Simulation summary

Calculations on Zr$_{5}$Zn in P4/mmm with MS-PBEl yield a density of states within about 0.2 eV of the Fermi energy of 1.277 states/eV per atom. With r2SCAN, we obtain for Ca$_{2}$ScN$_{3}$ in Immm a cell volume per atom of 13.7 Å³/atom. Calculations on NbRu$_{5}$Si$_{4}$ in P4/mmm with PBEsol yield a second-order elastic constant C$_{44}$ of 67.14 GPa, a Poisson's ratio from the Hill-averaged bulk and shear moduli of 0.340, a polycrystalline longitudinal sound velocity of 6.623 km/s, a v$_{t}$ (polycrystal) of 3.261 km/s and a Debye temperature derived from elastic moduli of 464.7 K. With BEEF-vdW, we obtain for TaRhPtZn in I-4m2 a lowest optical phonon frequency at Γ (imaginary shown as negative) of 124.4 1/cm. With LDA, we obtain for TlGa$_{4}$AlSb$_{6}$ in P3m1 a lowest optical phonon frequency at Γ (imaginary shown as negative) of 21.92 1/cm. Calculations on ordered LaAl$_{0.25}$Ga$_{0.75}$ in Cm (+1% (001) biaxial strain) with PBEsol yield a density of states within about 0.2 eV of the Fermi energy of 1.039 states/eV per atom, a total energy per atom referenced to zero strain of 1.593 meV/atom and a mean in-plane stress (negative in compression) of 0.830 GPa. Calculations on BaPb$_{2}$F$_{6}$ in Immm with AM05 yield an electron effective mass of 0.82 m_e. With PBEsol, we obtain for ordered AgGa$_{0.5}$Al$_{0.5}$O$_{2}$ in Pmma a cell volume per atom of 11.4 Å³/atom.